rev-vdW-DF2 on r2SCAN+rVV10 geometries predicts that a lone gold (Au) atom on free-standing monolayer h-BN with an isolated B vacancy, lattice stretched 6% in both in-plane directions (remark: not checked against measurements; assumes that the spin changes freely; leaving the opening costs more) has a through-sheet diffusion barrier from where the atom lands of 0.35 eV. rev-vdW-DF2 predicts that one Sn atom on free-standing monolayer 1H-TaS2 with one Ta vacancy (remark: not checked against measurements; a trap on the path costs more to leave; leaving the opening costs more) has a through-sheet diffusion barrier from where the atom lands of 0.49 eV. r2SCAN+rVV10 on rev-vdW-DF2 geometries gives Rh single atom + V_S(top) in free-standing 1H-TaS₂ monolayer (remark: not checked against measurements; noisy, as this method makes the sheet falsely magnetic) an activation energy for passing through the sheet from above, starting from the landing site of 2.21 eV and an E_b(bottom→top) through the sheet, referenced to the landing site of 2.33 eV. RPBE on r2SCAN+rVV10 geometries gives one Co atom on free-standing graphene with a trivacancy (remark: not checked against measurements; leaving the opening costs more; this method shows no barrier at that structure) a through-sheet diffusion barrier from where the atom lands of -0.01 eV. RPBE on r2SCAN+rVV10 geometries predicts that one Ta atom on defect-free freestanding single-layer 1T-HfSe₂ (remark: not checked against measurements) has a through-sheet diffusion barrier from where the atom lands of 1.30 eV. RPBE on r2SCAN+rVV10 geometries gives one Ir atom on free-standing monolayer 1H-MoS2 with Re in place of one Mo (remark: not checked against measurements) a through-sheet diffusion barrier from where the atom lands of 3.70 eV. rev-vdW-DF2 on r2SCAN+rVV10 geometries gives one Ga atom on defect-free freestanding single-layer 1T-ZrS₂ (remark: not checked against measurements; may not be converged) a through-sheet diffusion barrier from where the atom lands of 4.17 eV. HSE06+rVV10 on r2SCAN+rVV10 geometries predicts that Li/GaSe monolayer with one upper-face Se monovacancy (one Li atom, no substrate) (remark: not checked against measurements) has an activation energy for passing through the sheet from above, starting from the landing site of 1.07 eV and an E_b(bottom→top) through the sheet, referenced to the landing site of 1.16 eV.